Calculated properties

amorphous InGaZnO4 (cooled at 3 K/ps), Zn atom (bonded to 5 O at 1.93 to 2.21 Å), defect-free, quenched sample 5 by LAK on r2SCAN geometries (remark: such values missed their lab check; a learned potential made the glass) → ⁶⁷Zn quadrupole coupling C_Q (eQV_zz/h) -18.3 MHz
Σ11 (332)[1-10] symmetric tilt grain boundary in diamond-cubic Si by HSE06 (remark: not checked against measurements; may depend on the cell's size) → σ<sub>GB</sub> (grain boundary energy) 0.429 J/m²
an isolated pair of neutral Ba atoms, lowest electronic state found, spin-unrestricted by scalar-relativistic CCSD(T) (remark: unlike r2SCAN's) → number of spin-up minus spin-down electrons with the atoms 0.9 Å apart 0.00, number of spin-up minus spin-down electrons with the atoms 1 Å apart 0.00, number of spin-up minus spin-down electrons with the atoms 1.3 Å apart 2, number of spin-up minus spin-down electrons with the atoms 1.5 Å apart 2, number of spin-up minus spin-down electrons with the atoms 1.6 Å apart 2
the reaction CO* → C* + O* on Rh(111) precovered with 6.0 CO per nm², 1.01 nm² cell by rev-vdW-DF2 (remark: not checked against measurements) → ΔE<sub>rxn</sub> (species adsorbed separately) 1.35 eV
zircon (ZrSiO<sub>4</sub>), Hf<sub>Zr</sub>, chemical potentials referenced to the elemental phases by r2SCAN with HSE06 band edges (remark: not checked against measurements) → formation energy for E<sub>F</sub> in the middle of the band gap -0.16 eV, energetically most favorable charge state, Fermi level halfway between VBM and CBM 0.00 e
elementary step CH<sub>2</sub>NH* + * → CH<sub>2</sub>* + NH* on Si-terminated TaSi<sub>2</sub>(10-12) by harmonic transition-state theory on RPBE//rev-vdW-DF2 (remark: the surface itself rearranges) → log₁₀ of the forward rate constant k<sub>f</sub> (s⁻¹) at 200 °C 3.0, log₁₀ of the forward rate constant k<sub>f</sub> (s⁻¹) at 300 °C 4.8, log₁₀ of the forward rate constant k<sub>f</sub> (s⁻¹) at 400 °C 6.1, log₁₀(k_−1/s⁻¹), reverse step, per site with θ = 1 for each reacting adsorbate, T = 300 °C -3.5, base-10 logarithm of the reactive sticking coefficient at 300 °C -3.4
Co (0001), bare, reaction Ru(EtCp)2 → C14H17Ru* + H* (by C-H scission; Ru(EtCp)2 = bis(ethylcyclopentadienyl)ruthenium) at a full inhibitor layer of 3-hexyne (bound by hexyne → C6H9* + ½ H2; 3.4 per nm²), less one molecule per cell,, in-plane cell area 1.47 nm², pressure of the gas 10 Pa by transition-state theory on r2SCAN+rVV10 (remark: not checked against measurements; assumes that the H is carried off; with estimated vibrations) → log10 of the site-normalized net reaction rate in s⁻¹ at 150 °C, with competing channels neglected -3.0, log10 of the site-normalized net reaction rate in s⁻¹ at 250 °C, with competing channels neglected -2.7, log10 of the site-normalized net reaction rate in s⁻¹ at 350 °C, with competing channels neglected -2.4
the gas-phase dissociative electron attachment e⁻ + RhO(OH)2 → Rh(OH)2⁻ + O by CCSD(T)//ωB97X-D3(BJ) (remark: not checked against measurements; some of this molecule's thresholds have a large triples correction) → 0 K thermochemical threshold energy 1.94 eV
gas-phase reaction NiI2 + H2 → NiHI + HI by transition-state theory on CCSD(T)//PBE0-D3(BJ) (remark: not checked against measurements; the saddle lies below the separated products; the program warned about an electronic state; a large T1 diagnostic; oxidative addition wasn't searched) → log10 of the reaction frequency per molecule (s⁻¹) in 100 Pa of co-reactant at 200 °C -6.3, log10 of the reaction frequency per molecule (s⁻¹) in 100 Pa of co-reactant at 300 °C -4.0, log10 of the reaction frequency per molecule (s⁻¹) in 100 Pa of co-reactant at 400 °C -2.4
one Fe atom on free-standing monolayer 1H-TaS2 with O in place of one S of the upper face by rev-vdW-DF2 (remark: the same calculation in r2SCAN+rVV10 missed its lab check) → maximum binding energy over all sites, relative to the free atom (positive = bound) 4.57 eV, lowest-energy-site energy with respect to bulk iron 0.47 eV, energy of the most strongly bound site measured from the adatom state on the pristine sheet -0.24 eV
S-for-Sc substitution at the CSL interface of Al<sub>3</sub>Sc(111) and WC-type TaN(0001) (Ta-terminated), most energetically favourable site, 1 impurity atom per 0.87 nm², cell matching 1:4, misorientation 0°, strain on TaN -1.6%/-1.6% by r2SCAN (remark: an idealized interface, with no sites tried inside the TaN) → shortest S-Ta distance from the solute 2.44 angstrom, shortest S-Al distance from the solute 2.95 angstrom, shortest S-N distance from the solute 3.22 angstrom, Bader charge of the S solute -1.31 e, V<sub>Vor</sub>(S solute) 16.7 Å³
gaseous SiF2Cl2, name: dichlorodifluorosilane by ωB97M-V//ωB97X-D3(BJ) → positive-ion energy change on relaxing from the neutral's geometry -0.58 eV
the aqueous reaction HF + Si(GeH3)2(SiH3)(SiH2OH) → SiH2F(OH) + SiH(GeH3)2(SiH3), undissociated molecules at 1 mol/L in pure water, no explicit solvent by DLPNO-CCSD(T)/CBS//B3LYP-D4 plus ωB97M-V/SMD solvation (remark: checked against only a few measurements; the continuum hydrates HF too weakly) → free energy of reaction ΔG<sub>r</sub> (T = 25 °C) -132.5 kJ mol⁻¹
bixbyite In<sub>2</sub>O<sub>3</sub>(001) capped with amorphous Al<sub>2</sub>O<sub>3</sub>, In atom (bonded to 6 O at 2.12 to 2.24 Å; 5.9 Å into the bixbyite In2O3 from the interface) in a stack by HSE06 ΔSCF (remark: atoms' shifts narrowly missed their lab check; one small model of the interface) → core-level In 3d binding-energy shift (relative to the mean line inside the bixbyite In2O3) 0.04 eV
the reaction SiH2* → SiH* + H* on Si-terminated NbSi2(10-12) by optB88-vdW//rev-vdW-DF2 (remark: not checked against measurements) → ΔE<sub>rxn</sub> (species adsorbed separately) -0.39 eV
F at the Σ3 (112)[1-10] symmetric tilt grain boundary in fcc Ir, one solute atom per 0.72 nm² by RPBE (remark: the same calculation in r2SCAN missed its lab check) → E<sub>seg</sub> at the most favorable segregation site, relative to a substitutional site in bulk Ir (negative if bound) -1.31 eV
gas-phase dissociative electron attachment e⁻ + AlMe2(iBu) → AlMe(iBu)⁻ + CH3 by CCSD(T)//ωB97X-D3(BJ) (remark: not checked against measurements) → 0 K thermochemical threshold energy 2.46 eV
fluorite calcium difluoride, Si<sub>Ca</sub> by HSE06 → zero-phonon energy for hole capture at a centre of charge -1 7.89 eV, reorganization energy for hole capture by the q = -1 defect 2.47 eV, ⟨ħω⟩ (h⁺ capture, initial q = -1) 38 meV, lower bound to the Huang-Rhys S factor for hole capture at a centre in charge state -1 65.9, classical barrier for nonradiative hole capture in charge state -1 2.96 eV, emission maximum assuming radiative hole capture by a center of charge -1 5.41 eV
gaseous VH4⁺, rearranged, cation of: vanadium tetrahydride by ωB97M-V//ωB97X-D3(BJ) → multiplicity of the most stable spin state 3
interstitial O atom in the vicinity of the a-HfO<sub>2</sub>/a-InGaZnO<sub>4</sub> interface, in amorphous HfO<sub>2</sub>, 3.9 Å away from interface 1, relaxed coordination 3 × Hf + 1 × O in charge state +2 and 3 × Hf in charge state -2 by HSE06 (remark: one site in one model; one charge is only metastable; the glass itself may hold the carrier; not converged with the cell's size; this method missed its lab check) → thermodynamic charge-state transition energy (0/-1) measured from the valence band top of amorphous InGaZnO<sub>4</sub> 2.72 eV, (0/-1) charge transition level below the CBM of amorphous InGaZnO<sub>4</sub> -0.10 eV, thermodynamic charge-state transition energy (0/-1) measured from the valence band top of amorphous HfO<sub>2</sub> 2.36 eV, (0/-1) charge transition level below the CBM of amorphous HfO<sub>2</sub> 3.20 eV
a-InGaZnO (In:Ga:Zn = 3:1:2), In atom (bonded to 4 O at 2.06 to 2.13 Å), pristine, quenched model 2 by r2SCAN with semicore states (remark: such values missed their lab check, which had only other elements; a learned potential made the glass) → C_Q (e²qQ/h) of ¹¹⁵In -229 MHz
surface step Si<sub>2</sub>H<sub>6</sub>* + Cl* ⟶ SiH<sub>3</sub>SiH<sub>2</sub>* + HCl* on NiSi<sub>2</sub>(111) terminated by Si by harmonic transition-state theory on RPBE//rev-vdW-DF2 → log10(k<sub>f</sub>/s⁻¹) at 200 °C, per site at unit coverages -3.1, log10(k<sub>f</sub>/s⁻¹) at 300 °C, per site at unit coverages -0.4, log10(k<sub>f</sub>/s⁻¹) at 400 °C, per site at unit coverages 1.5, log₁₀(k_−1/s⁻¹), reverse step, per site with θ = 1 for each reacting adsorbate, T = 300 °C 3.5
second intermediate in the aqueous cleavage of the Hf-O bond of Hf(OH)3-OY(OH)2(H2O) (a cluster model of doped or mixed HfO2) by HF with H3O⁺, 3 further explicit waters, etchant at 1 mol/L, its parts already together, a path on which the metal first binds the new group; at this point: with the bond whole and a new group other than water on the metal by ωB97M-V/SMD//B3LYP-D4 → Hf-O Wiberg bond order (bond to the leaving group) 0.18, partial charge on the central Hf from IAO population analysis 1.77 e, q<sub>IAO</sub>(leaving O) -0.67 e, Wiberg index of the Hf–F bond just formed 0.62
free-standing SnO<sub>2</sub>(110) thin film (rutile, P42/mnm, 4 cation layers), bare slab subjected to a biaxial strain of +2% by r2SCAN+rVV10 (remark: not checked against measurements) → surface energy per unit area (mean of both faces, relative to the equally strained crystal) 1.50 J/m², energy relative to the bulk rutile (P42/mnm) phase without strain 569.5 meV per cation, energy of the equally strained crystal that it was cut from relative to the bulk rutile (P42/mnm) phase without strain 46.6 meV per cation, abs. face-to-face vacuum-level offset 0.00 eV
α-quartz silicon(IV) oxide, Cr<sub>Si</sub>, charge 0, spin 1, about C2 symmetry, nucleus: Si with 4 O at 1.61 to 1.62 Å, 3.13 Å from the atom with the most spin, mean of 2 alike, the lower in isotropic coupling's size of 2 such by PBEsol on HSE06 geometries → net unpaired spin inside the atomic Voronoi polyhedron 0.007 electrons
AbA BcB-stacked WSe<sub>2</sub> bilayer at 0° twist, under -2% biaxial strain, stacking listed bottom to top, anions in uppercase by rev-vdW-DF2 (remark: not checked against measurements) → vacuum-aligned VBM (upper-side vacuum) -5.245 eV, E<sub>CBM</sub> − E<sub>vac</sub> (top side) -3.947 eV
O-deficient, Er-doped monoclinic HfO<sub>2</sub> (P21/c), 12.5% of cation sites holding Er and 3.12% of O sites empty for charge neutrality, unstressed, disorder represented by a single Hf<sub>28</sub>Er<sub>4</sub>O<sub>62</sub> quasirandom cell by r2SCAN (remark: not checked against measurements) → ⟨ε<sub>∞</sub>⟩ 4.43
a-InGaZnO (In:Ga:Zn = 2:1:1), O atom (bonded to 3 In and 1 Zn; 3.33 Å from the defect) at interstitial H (charge -1; as a hydroxyl; nearest metals In at 2.6 Å, In at 2.7 Å, Zn at 2.8 Å, Ga at 2.8 Å and Zn at 3.2 Å) by LAK on r2SCAN geometries (remark: such values missed their lab check; a learned potential made the glass; it may ionize in a larger cell; metals trap two of the electrons, and in HSE06 such forms are almost never as stable as charge +1) → C_Q(¹⁷O) -2.46 MHz
NiSi(010) (clean surface, Pnma indexing, b = shortest axis), O atom (bonded to 2 Si of the surface) of reacted NO (split into N (on Ni and Si) and O (on Si)), adsorbate coverage of 0.89 per nm² by PBEsol ΔSCF on r2SCAN+rVV10 geometries (remark: its lab check passed, but had no case like this; the thin slab distorts; the surface is metastable, as it has a lower form; other products may be lower) → O 1s binding energy (referenced to the Fermi level, calibrated to one measured line) 530.56 eV
vacuum-separated ZrO<sub>2</sub> (101) slab containing 8 cation planes and constructed from the nonpolar orthorhombic structure (space group Pbcn), clean slab, indexed to a 5.0 × 5.6 × 5.2 Å bulk cell by PBEsol on r2SCAN+rVV10 geometries (remark: not checked against measurements; the Pbcn crystal isn't quite a minimum; the film left that phase as it relaxed, and what it became depends on the search) → surface excess energy per unit area relative to the parent crystal, averaged over both sides 0.948 J/m², energy measured from that of the bulk P21/c monoclinic structure 459.4 meV per cation, abs. face-to-face vacuum-level offset 0.01 eV
α-aluminum(III) oxide, O<sub>i</sub>, total spin moment of 1 μB in the -1 charge state and 0 μB in the -2 charge state by HSE06 (remark: one charge is never the lowest (negative U); such barriers missed their lab check, and real ones can be far lower) → classical electron trapping barrier from configuration-coordinate potential energy curves, defect charge -1 before capture 0.18 eV, non-radiative electron-capture barrier by Marcus theory, starting from charge state -1 0.19 eV, Marcus barrier for hole capture in charge state -2 0.09 eV
aqueous [Si(C<sub>6</sub>H<sub>5</sub>O)(OH)<sub>3</sub>] complex, tetrahedral, singlet, ligand bound by 1 phenolic O; ligand, in any protonation state: phenolate by B3LYP-D4/C-PCM with no outer waters → bond length from Si to the ligand's phenolic O 1.641 Å, length of the Si–O(H) bond 1.630 angstrom